First-principles data

DD-PBE0 on HSE06 geometries predicts that a Ni dopant on a Si site in 4H-SiC (4H polytype, charge 0, spin 1, on the hexagonal site of Si, about Cs symmetry, nucleus: C with 3 Si at 1.86 Å and 1 Ni at 1.95 Å, 1.95 Å from the atom with the most spin) has an A_iso(¹³C) of 25.8 MHz, a b(¹³C) (where A∥ = a + 2b) of 11.0 MHz and a spin density integrated over the atom's Voronoi cell of 0.244 electrons. r²SCAN on HSE06 geometries predicts that N on C's site next to interstitial H in C [Fd-3m] (charge +1, spin 1/2, about C3v symmetry, nucleus: C with 4 C at 1.53 to 1.56 Å, 2.53 Å from the atom with the most spin, mean of 6 alike) (remark: in a test radical the isotropic part was over 25% off the all-electron value) has an A_iso(¹³C) of 7.18 MHz and a b(¹³C) (where A∥ = a + 2b) of 1.02 MHz. PBEsol on HSE06 geometries gives a C dopant on an O site in baddeleyite-type HfO2 (charge +3, spin 1/2, on the O site with 3 Hf at a mean 2.08 Å, about C1 symmetry, nucleus: C with 2 O at 1.38 to 1.40 Å and 3 Hf at 2.31 to 2.63 Å, part of the defect and with the most spin) an A_iso(¹³C) of 71.8 MHz, a b(¹³C) (where A∥ = a + 2b) of 52.4 MHz and a spin density integrated over the atom's Voronoi cell of 0.490 electrons. r²SCAN on HSE06 geometries gives B on Si's site next to C on Si's site in α-quartz SiO2 [P3221] (charge 0, spin 1/2, about C1 symmetry, nucleus: C with 3 O at 1.20 to 1.34 Å, part of the defect, 2.6 Å from the atom with the most spin) (remark: in a test radical the isotropic part was over 25% off the all-electron value) an A_iso(¹³C) of -0.26 MHz and a b(¹³C) (where A∥ = a + 2b) of 0.98 MHz.